a-InZnO (In:Zn = 1:5), O atom (bonded to 1 In and 3 Zn at 1.96 to 2.25 Å), undefected host, quenched structure no. 4 by DFT-r2SCAN (remark: such values missed their lab check; a learned potential made the glass) → ¹⁷O quadrupole coupling C_Q (eQV_zz/h) -1.81 MHz, EFG asymmetry parameter η 0.12
a-GaZnO (Ga:Zn = 2:1), O atom (bonded to 2 Ga and 1 Zn; 3.09 Å from the defect) at an O vacancy (charge 0; the missing O was bonded to 2 Ga and 1 Zn; nearest metals Ga at 1.4 Å, Ga at 1.7 Å, Zn at 2.3 Å, Ga at 3.1 Å and Ga at 3.1 Å) by LAK on r²SCAN geometries (remark: such values missed their lab check; a learned potential made the glass) → ¹⁷O quadrupole coupling C_Q (eQV_zz/h) 4.94 MHz
amorphous In-Ga-Zn oxide (In:Ga:Zn = 5:1:6), O atom (neighbours Ga at 1.86 Å (which has 4 O), Zn at 2.01 Å (4 O), Zn at 2.04 Å (4 O), In at 2.23 Å (4 O); 3.32 Å from the defect) at an O vacancy with one H 3.3 Å away (charge -1; as H on metal; the missing O was bonded to 2 In and 2 Zn; the metals nearest to the vacant site are In at 1.6 Å, Zn at 1.8 Å, Zn at 2.0 Å, Zn at 2.3 Å and Zn at 3.6 Å) by HSE06 on r²SCAN geometries (remark: such values missed their lab check; a learned potential made the glass; it may ionize in a larger cell; metals trap two of the electrons, and in HSE06 such forms are almost never as stable as charge +1; the sign means little, as η is near 1) → ¹⁷O quadrupole coupling C_Q (eQV_zz/h) -2.08 MHz, EFG asymmetry parameter η 0.97
amorphous Ga-Zn oxide (Ga:Zn = 5:1), O atom (bonded to 3 Ga; 2.92 Å from the defect) at an O vacancy with one H 2.1 Å away (charge -1; as H on metal; the missing O was bonded to 3 Ga; the metals nearest to the vacant site are Ga at 1.5 Å, Ga at 1.7 Å, Ga at 2.5 Å, Ga at 3.5 Å and Zn at 3.5 Å) by HSE06 on r²SCAN geometries (remark: such values missed their lab check; a learned potential made the glass; metals trap two of the electrons) → ¹⁷O quadrupole coupling C_Q (eQV_zz/h) 6.38 MHz
a-InZnO (In:Zn = 1:3), O atom (bonded to 1 In and 3 Zn; 3.78 Å from the defect) at an O vacancy holding two H (charge +2; as one H on metal and a hydroxyl; the missing O was bonded to 3 In and 1 Zn; nearest metals Zn at 1.7 Å, In at 2.0 Å, In at 2.6 Å, In at 3.0 Å and In at 3.6 Å) by LAK on r²SCAN geometries (remark: such values missed their lab check; a learned potential made the glass) → ¹⁷O quadrupole coupling C_Q (eQV_zz/h) 1.76 MHz
amorphous In-Ga-Zn oxide (In:Ga:Zn = 2:1:1), O atom (bonded to 2 In, 1 Ga and 1 Zn; 2.97 Å from the defect) at an O vacancy with one H 3.4 Å away (charge -1; as H on metal; the missing O was bonded to 3 In and 1 Zn; the metals nearest to the vacant site are Ga at 1.6 Å, In at 1.7 Å, In at 2.4 Å, Zn at 3.0 Å and In at 3.6 Å) by DFT-r2SCAN (remark: such values missed their lab check; a learned potential made the glass; metals trap two of the electrons, and in HSE06 such forms are almost never as stable as charge +1; the sign means little, as η is near 1) → ¹⁷O quadrupole coupling C_Q (eQV_zz/h) 1.70 MHz, EFG asymmetry parameter η 0.98
a-GaZnO (Ga:Zn = 1:1), O atom (bonded to 1 Ga and 2 Zn at 1.80 to 1.97 Å), undefected host, quenched structure no. 8 by HSE06 on r²SCAN geometries (remark: such values missed their lab check; a learned potential made the glass) → ¹⁷O quadrupole coupling C_Q (eQV_zz/h) 5.02 MHz
a-InZnO (In:Zn = 5:1), O atom (bonded to 4 In; to 3 In without the defect; 2.37 Å from the defect) at interstitial H (charge -1; as H on metal; nearest metals In at 1.9 Å, In at 1.9 Å, In at 2.3 Å, In at 3.0 Å and Zn at 3.6 Å) by DFT-r2SCAN (remark: such values missed their lab check; a learned potential made the glass; usually not the lowest form at this charge) → ¹⁷O quadrupole coupling C_Q (eQV_zz/h) -1.77 MHz, EFG asymmetry parameter η 0.41
a-In–Ga–Zn–O with cation ratio In:Ga:Zn = 3:2:1, O atom (bonded to 2 In and 1 Ga at 1.81 to 2.14 Å), undefected host, quenched structure no. 7 by HSE06 on r²SCAN geometries (remark: such values missed their lab check; a learned potential made the glass) → ¹⁷O quadrupole coupling C_Q (eQV_zz/h) 5.47 MHz
amorphous In-Ga-Zn oxide (In:Ga:Zn = 3:1:1), O atom (bonded to 1 In, 1 Ga and 1 Zn; 2.73 Å from the defect) at an O vacancy (charge +2; the missing O was bonded to 2 In and 2 Zn; nearest metals Zn at 2.1 Å, In at 2.2 Å, In at 2.4 Å, Zn at 3.1 Å and In at 3.8 Å) by DFT-r2SCAN (remark: such values missed their lab check; a learned potential made the glass; the sign means little, as η is near 1) → ¹⁷O quadrupole coupling C_Q (eQV_zz/h) -2.66 MHz, EFG asymmetry parameter η 0.92
amorphous In-Ga-Zn oxide (In:Ga:Zn = 5:1:3), O atom (bonded to 2 In and 2 Zn; 3.58 Å from the defect) at an O vacancy holding two H (charge +2; as one H on metal and a hydroxyl; the missing O was bonded to 2 In and 2 Zn; nearest metals In at 1.9 Å, Zn at 2.1 Å, Zn at 2.2 Å, In at 2.6 Å and Zn at 3.7 Å) by HSE06 on r²SCAN geometries (remark: such values missed their lab check; a learned potential made the glass) → ¹⁷O quadrupole coupling C_Q (eQV_zz/h) 3.02 MHz
a-InGaO (In:Ga = 1:5), O atom (bonded to 1 In and 2 Ga; 2.64 Å from the defect) at interstitial H (charge -1; as H on metal; nearest metals In at 1.7 Å, Ga at 2.3 Å, Ga at 2.7 Å, Ga at 2.9 Å and Ga at 3.0 Å) by LAK on r²SCAN geometries (remark: such values missed their lab check; a learned potential made the glass; usually not the lowest form at this charge; includes a lasting rearrangement of the glass) → ¹⁷O quadrupole coupling C_Q (eQV_zz/h) 5.74 MHz
amorphous In-Ga-Zn oxide (In:Ga:Zn = 1:2:1), O atom (bonded to 1 In and 2 Ga; to 2 In and 2 Ga without the defect; 3.35 Å from the defect) at an O vacancy (charge +2; the missing O was bonded to 1 In and 2 Ga; nearest metals Ga at 2.1 Å, Ga at 2.3 Å, In at 3.2 Å, In at 3.4 Å and Ga at 3.5 Å) by HSE06 on r²SCAN geometries (remark: such values missed their lab check; a learned potential made the glass; the structure isn't a minimum in HSE06; includes a lasting rearrangement of the glass) → ¹⁷O quadrupole coupling C_Q (eQV_zz/h) 5.06 MHz
a-InZnO (In:Zn = 2:1), O atom (bonded to 3 In; 3.24 Å from the defect) at two interstitial H from a split H2 (charge 0; as one H on metal and a hydroxyl; the metals nearest to either H are Zn at 1.6 Å, Zn at 1.7 Å, In at 2.6 Å, Zn at 2.6 Å and In at 2.6 Å) by DFT-r2SCAN (remark: such values missed their lab check; a learned potential made the glass) → ¹⁷O quadrupole coupling C_Q (eQV_zz/h) 4.69 MHz, EFG asymmetry parameter η 0.32
a-InZnO (In:Zn = 1:2), O atom (bonded to 2 In and 2 Zn; to 2 In and 1 Zn without the defect; 3.90 Å from the defect) at interstitial H (charge -1; as H on metal; nearest metals Zn at 1.6 Å, In at 1.8 Å, Zn at 2.3 Å, Zn at 3.3 Å and In at 3.4 Å) by LAK on r²SCAN geometries (remark: such values missed their lab check; a learned potential made the glass; usually not the lowest form at this charge) → ¹⁷O quadrupole coupling C_Q (eQV_zz/h) 2.90 MHz
a-GaZnO (Ga:Zn = 1:2), O atom (bonded to 4 Zn; 3.20 Å from the defect) at interstitial H (charge -1; as H on metal; nearest metals Zn at 1.6 Å, Zn at 1.7 Å, Ga at 2.7 Å, Zn at 3.0 Å and Ga at 3.5 Å) by DFT-r2SCAN (remark: such values missed their lab check; a learned potential made the glass; usually not the lowest form at this charge; includes a lasting rearrangement of the glass) → ¹⁷O quadrupole coupling C_Q (eQV_zz/h) -1.12 MHz, EFG asymmetry parameter η 0.63